Calculated properties

At the scalar-relativistic ωB97M-V level, a two-atom system of uncharged Si and Br in free space (pair energy minus the sum of the isolated-atom energies, lowest state found) (remark: not checked against measurements) shows a V(r = 0.2 Å) of 9270.8 eV, a V(r = 0.25 Å) of 5776.3 eV, a V(r = 0.3 Å) of 3752.4 eV, a V(r = 0.35 Å) of 2550.9 eV, a V(r = 0.4 Å) of 1812.2 eV and a V(r = 0.45 Å) of 1336.6 eV. At the HSE06 ΔSCF on r2SCAN geometries level, substitutional tin on the silicon site paired with substitutional carbon on the silicon site in α-quartz SiO2 (P3_221, trigonal) (charge 0, atom: C with 4 O at 1.39 to 1.40 Å, part of the defect) (remark: such values missed their lab check) shows a C 1s core-level binding energy shift relative to substitutional C on the Si site in charge state 0 of -0.39 eV. According to ωB97M-V//r2SCAN+rVV10, the reaction FC6H4NH2 → FC6H4NH2* (which only swaps a proton with the surface) on amorphous HfO2 with 6.7 OH/nm² (1.19 nm² supercell) (remark: not checked against measurements; one patch of a glass that a learned potential made; other bonds change too; the step only swaps a proton, and leaves the molecule whole) has a reaction energy from the separated reactants to the adsorbed products of -1.49 eV. According to transition-state theory on rev-vdW-DF2//r2SCAN+rVV10, the reaction Hf(NEtMe)4 → Hf(NEtMe)3* + NEtMe* (Hf(NEtMe)4 = tetrakis(ethylmethylamido)hafnium) at a full inhibitor layer of butanal (bound by butanal → C4H7O* + ½ H2; 3.8 per nm²), less one molecule per cell, on bare Ru(0001) (1.57 nm² cell, gas at 10 Pa) (remark: not checked against measurements; the product can fall back, so it assumes a further step that takes 1 s; with estimated vibrations) has a log10 of the site-normalised net rate (s⁻¹) at 150 °C, parallel reactions not considered of -13.8, a log10 of the site-normalised net rate (s⁻¹) at 250 °C, parallel reactions not considered of -12.5 and a log10 of the site-normalised net rate (s⁻¹) at 350 °C, parallel reactions not considered of -11.9. According to rev-vdW-DF2//r2SCAN+rVV10, the reaction H* + H* → H2(g) (recombinative desorption; both atoms leave one Si atom) with both atoms from the first of two neighbouring top atoms that aren't dimerised (SiH-H and SiH-H) on H-covered Si(001)-2×1, strained by +1.5% in its plane (2.44 nm² surface cell) (remark: not checked against measurements) has a reaction energy including product desorption of 1.56 eV and a reaction energy to the adsorbed products, before desorption of 1.72 eV. At the harmonic transition-state theory on r2SCAN+rVV10//rev-vdW-DF2 level, dissociation of adsorbed Al(CH3)Br into Al(CH3)* and Br* on Al-terminated Al3Ti(110) (remark: the same calculation in rev-vdW-DF2 missed its lab check on barriers) shows a base-10 logarithm of the forward reaction rate constant in s⁻¹ at 200 °C of 10.8, a base-10 logarithm of the forward reaction rate constant in s⁻¹ at 300 °C of 11.1, a base-10 logarithm of the forward reaction rate constant in s⁻¹ at 400 °C of 11.3 and a log10 of the reverse rate coefficient in s⁻¹ per surface site at 300 °C, for unit coverages of the reacting species of 12.1. At the PBE0-D3(BJ)//ωB97X-D3(BJ) level, Y(NH2) → Y + NH2 (gas phase) (remark: not checked against measurements; an atom's spin-orbit lowering may be too small) shows a ΔE_diss(0 K) of 4.14 eV. At the HSE06-D3(BJ)//r2SCAN+rVV10 level, the ligand transfer O* + Hhfac → O-H* + hfac*, which hands hfac to a top Zn atom (originally bonded to 3 O) on bare (10-10) surface of wurtzite ZnO (1.34 nm² surface cell) (remark: not checked against measurements) shows an E_ads before reaction (negative = bound) of -1.12 eV, a reaction energy relative to the separated reactants of -2.31 eV and a reaction energy (from the separated reactants to the product, in the surface's lowest form found) of -2.46 eV. At the rev-vdW-DF2 level, SiO adsorbed on Mo(110) precovered with 16.9 Si per nm² (1.12 nm² cell) (remark: this method missed its lab check on clean surfaces) shows an adsorption energy (negative values indicate binding) of -2.07 eV and an E_ads − E_ads(clean surface), positive if weaker of 1.27 eV. According to binary-encounter-Bethe (BEB) theory on Hartree-Fock orbitals with an ωB97M-V threshold, gaseous pyrazine (remark: not checked against measurements) has an energy of the electron-impact ionisation cross-section maximum of 81 eV. At the RPBE on r2SCAN geometries level, sodium impurity atoms dissolved in Si2 Ta1 (P6_222, hexagonal) (rich conditions defined by equilibrium with the elemental solids or by vacancy formation energies falling to zero, other intermetallic or compound phases disregarded) (remark: the same calculation in r2SCAN missed its lab check) shows a Ta-rich equilibrium activation enthalpy of diffusion via V_Si, with its most stable site as the zero of energy of 2.01 eV and an equilibrium activation energy Q for diffusion via Si vacancies in the Si-rich limit, measured from its lowest-energy site of 3.35 eV. At the r2SCAN+rVV10 level, a 3-layer stack of BN in Ab Ca Ab stacking (sites labeled bottom to top, uppercase for anions, carriers induced equally by top and bottom gates, Fermi-Dirac occupations at 300 K, frozen geometry, potential in the vacuum above minus that below, each extrapolated to midway between the highest and lowest atoms) (remark: this method missed its lab check) shows a potential step at a hole density of 3×10¹³ cm⁻² of 0.0 mV, a potential step at a hole density of 1×10¹³ cm⁻² of 0.0 mV, a potential step at a hole density of 0.3×10¹³ cm⁻² of 0.0 mV and an electrostatic potential step without doping of 0.0 mV. According to r2SCAN+rVV10, 4H-SiC(0001), with one H on each top Si atom, after adsorbing 6.1 HCl per nm² (0.98 nm² surface cell) (remark: a rebuilt layer, which a real surface needn't reach; on the hexagonally stacked one of this polytype's two terraces; this method missed its lab check on level shifts) has a highest occupied state of the slab's upper half relative to the vacuum level of -6.13 eV and a CBM of the slab's upper half vs. vacuum of -3.48 eV. According to r2SCAN with HSE06 band edges, an interstitial tantalum atom in sphalerite ZnSe (remark: a lower state may be missing; a further charge may be stable) has a highest thermodynamically stable charge state of 3 e and a lowest thermodynamically stable charge state of 0.00 e. According to LAK on r2SCAN geometries, an O atom (neighbours In at 2.07 Å (which has 4 O), In at 2.22 Å (5 O), In at 2.25 Å (6 O), In at 2.35 Å (6 O); 2.72 Å from the defect) at an O vacancy (charge +1; the missing O was bonded to 3 In; nearest metals In at 2.1 Å, In at 2.1 Å, In at 2.1 Å, Ga at 3.5 Å and In at 3.8 Å) in amorphous phase of In-Ga-Zn-O with 3:1:1 cation stoichiometry (remark: a learned potential made the glass; this form is never the stable one in HSE06) has an integrated s spin density within the atom's PAW sphere of 0.007 electrons and a spin-up minus spin-down p occupancy of the atom's PAW sphere of 0.078 electrons. According to DFT (r2SCAN), the bound I–vacancy pair, with the vacancy on the Sc site, in Al3 Sc1 (Pm-3m, cubic) (3 Sc and 9 Al around I, one Al hop giving V_Al + Al_Sc, vacancy E_f included, relative to I in I2(g) and removed Sc in its elemental phase) (remark: not checked against measurements) has a dissolution energy neglecting zero-point vibrations of 5.59 eV and a heat of solution with zero-point correction of 5.60 eV. At the CCSD(T)//ωB97X-D3(BJ) level, gaseous VI (name: vanadium monoiodide) (remark: not checked against measurements) shows an adiabatic ionization energy of 7.15 eV. At the rev-vdW-DF2 level, HCOO on Cl-precovered Rh(111) (6.0 Cl/nm²) (surface cell area 1.01 nm²) shows an adsorbate net charge from Bader charge analysis of -0.49 e, an adsorption-induced work function shift Δφ of -0.10 eV and a maximum harmonic vibrational wavenumber of the adsorbate of 2952 cm⁻¹. According to optB88-vdW//rev-vdW-DF2, adsorbed CH on the (111) surface of iridium (surface cell area 1.03 nm²) has an E_f per adsorbate at 13.6 nm⁻² (average, referenced to CH4(g) and H2(g)) of 1.12 eV and an E_f per adsorbate at 15.5 nm⁻² (average, referenced to CH4(g) and H2(g)) of 1.27 eV. According to DFT (r2SCAN), Si:Ga (Fd-3m, [Ga] = 3.9×10²⁰ cm⁻³, 0.781% of Si sites) (neutral dopants in a periodic supercell, undoped r2SCAN lattice parameters) (remark: the same calculation in HSE06 missed its lab check) has a rigid-band optical mass change on switching on spin-orbit coupling (undoped host at the same hole concentration) of 3 %. At the r2SCAN+rVV10 level, a surface O atom (bonded to H and 2 Al, and to Ru of the adsorbate; donating 2 H bonds to O; 0.1 Å above the adsorbate-free surface's top heavy atom) beside the adsorbed product of the step Ru(chd)(CO)3 → Ru(chd)(CO)2* + CO (chd = 1,3-cyclohexadiene) on hydroxyl-terminated α-Al2O3(0001) at a bridging OH coverage of 15.3 nm⁻² (adsorbed at an areal density of 0.73/nm²) (remark: the product may have lower forms) shows a d(O–H) of 0.98 angstrom, a d_min(O–Al) of 1.87 angstrom, a distance from O to its farthest bonded Al neighbor of 2.05 angstrom, a substrate–adsorbate bond distance d(O–Ru) of 2.38 angstrom and a shortest donated H-bond distance d(H···O) of 2.05 angstrom. At the HSE06 on r2SCAN geometries level, an In atom (bonded to 5 O at 2.03 to 2.49 Å) in amorphous phase of In-Ga-Zn-O with 3:1:2 cation stoichiometry (non-defective cell, melt-quench realization 3) (remark: such values missed their lab check, which had only other elements; a learned potential made the glass) shows a ¹¹⁵In NQCC (C_Q) of 220 MHz. According to r2SCAN-D4//ωB97X-D3(BJ), gaseous Mo(dmae)2 (name: bis(2-dimethylaminoethoxo)molybdenum) (remark: a ground state's spin is unsure) has a quintet-to-triplet electronic energy change of 0.24 eV. At the unimolecular rate theory on r2SCAN-D4//PBE0-D3(BJ) level, gaseous CH3C(CH2)OH (at 10 Pa with 100 Pa N2 as the bath gas) (remark: the same calculation in ωB97M-V missed its lab check on main-group rates; faster routes may be missing) shows an upper bound on the total one-step unimolecular decomposition rate constant, as log10(k/s⁻¹), at 100 °C of -29.2, an upper bound on the total one-step unimolecular decomposition rate constant, as log10(k/s⁻¹), at 200 °C of -19.4, an upper bound on the total one-step unimolecular decomposition rate constant, as log10(k/s⁻¹), at 300 °C of -13.1, an upper bound on the total one-step unimolecular decomposition rate constant, as log10(k/s⁻¹), at 400 °C of -8.6 and a temperature at which the upper bound on the total single-step unimolecular decomposition rate constant reaches 0.01 s⁻¹ of 635 °C. According to ωB97M-V/SMD//B3LYP-D4, the aqueous oxidation of the Si-As bond of Si(OH)3-AsH2 (a cluster model of arsenic-doped silicon) by H2O2 (3 further explicit waters, etchant at 1 mol/L, multistep oxidation) (remark: this method missed its lab check) has a largest free energy barrier at 25 °C measured from the reactants or any preceding minimum of 96.6 kJ mol⁻¹, a log10(k_Eyring/s⁻¹) per bond at 25 °C with 1 mol/L etchant of -4.1 and a common logarithm of the per-bond second-order rate constant k2 in L mol⁻¹ s⁻¹ (Eyring theory, 25 °C, infinite dilution) of -4.1. At the PBE0-D3(BJ)//ωB97X-D3(BJ) level, gaseous SiPhF3 (name: trifluoro(phenyl)silane) (remark: not checked against measurements) shows an IE_v of 9.73 eV and an adiabatic ionization energy of 9.42 eV. At the hybrid DFT (HSE06) level, near-interfacial H_i defect in an a-HfO2/a-In3GaZn2O8 stack (depth of 6.2 Å in amorphous HfO2 from interface 2, 1 O neighbor(s) in charge state +1, 3 Hf neighbor(s) in charge state -1) (remark: one site in one model; a metastable level; the H stays a proton, with its electrons on the stack's own atoms; a charge may be bound only by the small cell; this method missed its lab check; includes rebonding) shows a vertical transition level relative to the a-In3GaZn2O8 valence band maximum, q = -1 → 0 of 0.28 eV, an E_rel (q: -1 → 0, after the vertical transition) of 1.58 eV and a ΔQ between the relaxed geometries of charge states 0 and -1 of 7.9 amu^½ Å. According to harmonic transition-state theory on optB88-vdW//rev-vdW-DF2, Mo(NH2)Br4* → Mo(NH2)Br3* + Br* on the Mo/N-terminated β-Mo2N(001) surface (remark: the same calculation in rev-vdW-DF2 missed its lab check on barriers) has a base-10 logarithm of the forward reaction rate constant in s⁻¹ at 200 °C of 11.7, a base-10 logarithm of the forward reaction rate constant in s⁻¹ at 300 °C of 11.9, a base-10 logarithm of the forward reaction rate constant in s⁻¹ at 400 °C of 12.0 and a log10 of the reverse rate coefficient in s⁻¹ per surface site at 300 °C, for unit coverages of the reacting species of 3.3. According to r2SCAN-D4/SMD//B3LYP-D4, the wet-etch step in which aqueous HF2⁻ breaks the Ge-Si bond of Ge(OSiH3)2(SiH3)-SiH3 (cluster model for SiGe with native oxide on top) (1 M etchant, 3 more waters treated explicitly, associative channel) (remark: this method missed its lab check; the change with temperature is unreliable; rough, as its top isn't a saddle; ωB97M-V's barriers for Ge and SiGe are far above those from measured etch rates) has a log10(k_Eyring/s⁻¹) per bond at 80 °C with 1 mol/L etchant of -9.7. At the ωB97M-V/SMD//B3LYP-D4 level, TS1 of aqueous Si-N scission by OH⁻ (silicon nitride modeled as the cluster Si(NH2)(OH)2-N(SiH3)2) (3 further explicit waters, etchant at 1 mol/L, associative path; at this point: Si-O forms and H transfer) shows a WBI of the Si–N bond to the leaving group of 0.67, an IAO charge on the central Si atom of 1.80 e, a q_IAO(leaving N) of -1.33 e and a Wiberg index for the partially formed Si-O bond of 0.18. According to ωB97M-V/SMD//B3LYP-D4, the aqueous cleavage of the Si-O bond of Si(CH2Cl)(OH)2-OSiH3 (a cluster model of a low-k film or a silane's monolayer) by HF2⁻ (1 M etchant, 3 more waters treated explicitly, associative channel) (remark: this method missed its lab check) has a largest free energy barrier at 25 °C measured from the reactants or any preceding minimum of 51.9 kJ mol⁻¹, a log10(k_Eyring/s⁻¹) per bond at 25 °C with 1 mol/L etchant of 3.7 and a common logarithm of the per-bond second-order rate constant k2 in L mol⁻¹ s⁻¹ (Eyring theory, 25 °C, infinite dilution) of 3.7. According to BEEF-vdW on rescaled rev-vdW-DF2 geometries, one Sb atom filling a single Si vacancy in the uppermost plane of the Co/Si-terminated CoSi (100) facet (remark: the same calculation in rev-vdW-DF2 missed its lab check on pure metals; the clean slab may be magnetic) has a substitutional impurity formation energy (μ_Sb set by gaseous SbH3 minus 3/2 H2, μ_Si by bulk solid Si) of -1.45 eV.